First-principles data

Calculations on the gas-phase dissociative electron attachment e⁻ + TaMe4 → TaMe3⁻ + CH3 with B2GP-PLYP-D3(BJ)//ωB97X-D3(BJ) (remark: not checked against measurements; a structure keeps a stray imaginary mode; a ground state's spin is unsure; spin-contaminated) yield an Eth (thermochemical, 0 K) of 2.84 eV.
With LAK on r2SCAN geometries, we obtain for an In atom (neighbours O at 2.05, 2.19, 2.20, 2.20, 2.29 and 2.31 Å; nearest metal Zn at 2.96 Å; 3.79 Å from the defect) at an O vacancy (charge +1; the missing O was bonded to 2 Ga and 2 Zn; nearest metals Zn at 1.6 Å, Ga at 1.8 Å, Ga at 2.3 Å, Zn at 2.4 Å and Ga at 3.4 Å) in amorphous In-Ga-Zn-O (In:Ga:Zn = 1:3:2) (remark: not checked against measurements; a learned potential made the glass; the isotropic part lacks core polarization; this form is never the stable one in HSE06) a ¹¹⁵In isotropic hyperfine coupling constant of 37.0 MHz, a ¹¹⁵In HFCC (smallest-magnitude principal component) of 36.2 MHz, a middle eigenvalue of the In-115 hyperfine matrix (ordered by magnitude) of 36.2 MHz and an A_max(¹¹⁵In) (hyperfine principal value of largest magnitude) of 38.4 MHz.
Calculations on a Cl atom (bonded to Mo) of intact adsorbed MoOCl4 on clean (110) surface of RuAl (coverage 1.00 per nm²) with r2SCAN ΔSCF on r2SCAN+rVV10 geometries (remark: not checked against measurements; at best metastable, as a reacted form is lower) yield an initial-state contribution to the Cl 2p3/2 core-level shift relative to Cl bonded to Mo in gas-phase MoOCl₄, with the work function of the adsorbate-free surface added of -1.36 eV.
Calculations on a Ga atom (bonded to 5 O; 2.67 Å from the defect) at interstitial H (charge -1; as a hydroxyl; nearest metals Ga at 2.4 Å, Ga at 2.5 Å, In at 2.6 Å, Ga at 2.7 Å and In at 2.9 Å) in amorphous In-Ga-Zn-O (In:Ga:Zn = 1:4:1) with r²SCAN (remark: not checked against measurements; a learned potential made the glass; metals trap two of the electrons, and in HSE06 such forms are almost never as stable as charge +1; includes a lasting rearrangement of the glass; without the cell's charged background, about 0.2 eV higher per unit of positive charge; with the core hole its sign may differ) yield an initial-state Ga 1s binding energy relative to the average for gallium in the defect-free film of 0.52 eV and a change in the atom's initial-state Ga 1s binding energy on introducing the defect of 0.42 eV.
Calculations on a gain peak (mostly the antisymmetric C-H stretch of CH3 bonded to O) in the infrared difference spectrum (after less before, reacting groups only, field normal to the surface, 20 cm-1 line width) of the step O-H* + Hf(MeCp)2Me(OMe) → O-Hf(MeCp)2(OMe)* + CH4 on (101) surface of α-cristobalite SiO₂ with 4.9 Q³ silanols/nm² (1.6 nm² cell) with r2SCAN+rVV10 (remark: such values missed their lab check in r2SCAN+rVV10; the product may have lower forms) yield a harmonic vibrational wavenumber ν̃ of 3051 cm⁻¹.
With CCSD(T)//ωB97X-D3(BJ), we obtain for BOF⁻ formation by electron attachment to gas-phase BOF₂ with loss of a neutral fluorine atom (remark: not checked against measurements) an Eth (thermochemical, 0 K) of 3.21 eV.
Calculations on the cadmium–iridium neutral-atom pair in isolation (lowest electronic state found, head-on collision, by centre-of-mass energy) with scalar-relativistic ωB97M-V (remark: not checked against measurements; lacks spin-orbit coupling, which matters here) yield a minimum internuclear distance at a collision energy of 1 eV of 2.135 Å, a minimum internuclear distance at a collision energy of 3 eV of 1.987 Å, a minimum internuclear distance at a collision energy of 10 eV of 1.770 Å, a minimum internuclear distance at a collision energy of 30 eV of 1.521 Å and a minimum internuclear distance at a collision energy of 100 eV of 1.238 Å.
Calculations on the gas-phase reaction CrI2 → CrI + I with r2SCAN-D4//PBE0-D3(BJ) yield a ΔH_diss(298 K) of the bond of 240.7 kJ/mol.
With PBE0-D3(BJ), we obtain for the gas-phase reaction SiH3(NHiPr) → SiH3(NH2) + propene an absolute wavenumber of the transition state's imaginary normal mode of 1121 cm⁻¹, a C···H separation in the TS structure for the bond undergoing scission of 1.728 Å, a N···C separation in the TS structure for the bond undergoing scission of 1.648 Å and an internuclear distance of the partially formed N-H bond in the activated complex of 1.131 Å.
With unimolecular rate theory on PBE0-D3(BJ), we obtain for gaseous C2H4 (10 Pa in 100 Pa of N2) (remark: the same calculation in ωB97M-V missed its lab check on main-group rates; faster routes may be missing) an upper bound on the total one-step unimolecular decomposition rate constant, as log10(k/s⁻¹), at 100 °C of -47.0, an upper bound on the total one-step unimolecular decomposition rate constant, as log10(k/s⁻¹), at 200 °C of -34.0, an upper bound on the total one-step unimolecular decomposition rate constant, as log10(k/s⁻¹), at 300 °C of -25.5 and an upper bound on the total one-step unimolecular decomposition rate constant, as log10(k/s⁻¹), at 400 °C of -19.6.
Calculations on an inhibitor layer of pivalic acid (bound by tBuCOOH → C5H9O2* + ½ H2) on bare Cu(111) (1.48 nm² cell, 0.7 molecules per nm²) with r2SCAN+rVV10 yield a mean O-Cu bond length to the surface of 1.96 Å, an average total Bader charge of the largest chemisorbed fragment of a molecule of -0.64 e and a dipole moment change per cell with respect to the uninhibited surface (positive end outward = positive) of 0.26 e Å.
With rev-vdW-DF2//r2SCAN+rVV10, we obtain for MoO2Cl2 adsorbed on a full inhibitor layer of butanal (bound by butanal + H* → C4H9O*; 3.0 per nm²), less one molecule per cell, on hydroxylated monoclinic ZrO₂ (-111) surface with a bridging OH density of 4.5 nm⁻² (1.33 nm² cell) (remark: not checked against measurements) an E_ads of the molecule (negative = bound) of -1.88 eV.
Calculations on EtOH adsorbed on bare TiN(111), ending in Ti (coverage 1.08 per nm², intact) with r2SCAN+rVV10 (remark: the slab's magnetism is unchecked; the slab's magnetism is probably much exaggerated; at best metastable, as a reacted form is lower in r2SCAN+rVV10) yield an adsorption-induced deformation energy of the surface of 0.04 eV, an adsorbate contribution to the deformation energy of 0.09 eV, an adsorbate-slab interaction energy, excluding deformation energies of -1.30 eV and a change in nonlocal dispersion energy on adsorption of -0.29 eV.
With PBEsol + Landauer transport, we obtain for the bcc Mo(110) / 45.2 O atoms per nm² / fcc Cu(111) junction (listed from the bottom up, matched at 11:14 surface cells, strained by up to 1.7%, each crystal's close-packed rows turned from the last one's by 4°) (remark: the same calculation in r2SCAN missed its lab check on sharp joins of pure metals; an idealized interface; its magnetic state is unsure; a lower structure may exist) an AR_↑ of 32.8 fΩ m² and a specific resistance of the spin-down channel of 27.5 fΩ m².
With HSE06 on r2SCAN geometries, we obtain for an O atom (bonded to 2 In and 1 Ga; 3.67 Å from the defect) at interstitial H (charge +1; as a hydroxyl; nearest metals Zn at 2.4 Å, In at 2.5 Å, In at 2.8 Å, In at 3.0 Å and In at 3.1 Å) in amorphous In-Ga-Zn oxide (In:Ga:Zn = 5:1:3) (remark: such values missed their lab check; a learned potential made the glass) an oxygen-17 quadrupolar coupling C_Q of 5.69 MHz.
Calculations on an In atom (with a share of the trapped electrons; neighbours O at 2.19, 2.20, 2.25, 2.27 and 2.29 Å; nearest metal In at 3.04 Å; 1.97 Å from the defect) at an O vacancy (charge 0; the missing O was bonded to 3 In; nearest metals In at 1.7 Å, In at 2.0 Å, In at 2.1 Å, In at 3.7 Å and In at 3.7 Å) in amorphous ternary oxide containing indium and gallium in a mole ratio of 3 to 1 with LAK on r2SCAN geometries (remark: such values missed their lab check, which had only other elements; a learned potential made the glass; the structure isn't a minimum in HSE06; it may ionize in a larger cell) yield a ¹¹⁵In NMR quadrupolar coupling parameter C_Q of 117 MHz and a quadrupole asymmetry parameter η of 0.73.
Calculations on the gas-phase dissociative ionization e⁻ + IrMe3 → IrMe2 + CH3⁺ + 2 e⁻ with B2GP-PLYP-D3(BJ)//ωB97X-D3(BJ) (remark: not checked against measurements) yield an Eth (thermochemical, 0 K) of 12.48 eV.
With TASK, we obtain for a Si dangling bond (backed by two Si and one O) near the interface of SiO2 on Si(001) under 1.5% biaxial tension (0.8 Å into the Si from interface 2) (remark: one site in one model; shallow levels aren't counted) an equilibrium charge state at EF = E_VBM of Si of 1 e and a defect charge state with the Fermi level at the Si conduction band edge of 0.00 e.
Calculations on self-trapped holes (a peroxide at charge +2) in amorphous In-Zn oxide (In:Zn = 1:3) (on atoms within a few Å of an O site at the top of the valence band, originally bonded to Zn at 1.98 Å, Zn at 1.98 Å, In at 2.07 Å, Zn at 2.14 Å, Fermi level at the conduction band minimum, against the perfect film) with DD-PBE0 (remark: a learned potential made the glass; not checked against measurements, and a related check on crystals missed; one site in one model) yield a formation energy of the defect in the +2 charge state of 3.25 eV.
Calculations on the gas-phase dissociation MoCp(allyl)(CO)2 → MoCp(allyl)(CO) + CO with PBE0-D3(BJ)//ωB97X-D3(BJ) (remark: not checked against measurements; a ground state's spin is unsure) yield a BDE(0 K) of 2.26 eV.
With DD-PBE0 on HSE06 geometries, we obtain for a pair made of a N vacancy and interstitial H in sinoite (Si₂N₂O) (charge -1, spin 1/2, about C1 symmetry, nucleus: Si with 1 O at 1.68 Å, 2 N at 1.78 to 1.80 Å and 1 Si at 2.52 Å, 2.69 Å from the atom with the most spin) (remark: this charge is never the stable one) an atomic spin population (Voronoi partitioning) of 0.181 electrons.
Calculations on an O atom (bonded to 3 In; 2.64 Å from the defect) at an O vacancy holding two H (charge 0; as two H on metals; the missing O was bonded to 3 In; nearest metals In at 2.0 Å, In at 2.2 Å, In at 2.5 Å, Zn at 2.6 Å and In at 3.6 Å) in amorphous In-Ga-Zn-O (In:Ga:Zn = 3:1:1) with LAK on r2SCAN geometries (remark: such values missed their lab check; a learned potential made the glass) yield an oxygen-17 quadrupolar coupling C_Q of 4.69 MHz.
Calculations on Ni-site Rh in amorphous Ni₅₅W₄₅ (mean over sites) with RPBE on r2SCAN geometries (remark: not checked against measurements; a learned potential made the glass) yield an E_sub with μ_Rh and μ_Ni set to the bulk elements of -0.05 eV.
With ωB97M-V/C-PCM//B3LYP-D4, we obtain for the aqueous cleavage of the Si-N bond of Si(OSi(OH)3)(OH)2-NHSiH3 (a cluster model of nitride with silica on it) by HF2⁻ (3 further explicit waters, etchant at 1 mol/L, associative path) (remark: this method missed its lab check; ωB97M-V's Si-N barriers are far below those from measured etch rates) a maximum Gibbs energy rise from the reactants or any minimum to a later transition state at 25 °C of 47.4 kJ/mol and a decadic logarithm of the Eyring–Polanyi rate per bond in s⁻¹ at 25 °C with etchant at 1 mol dm⁻³ of 4.5.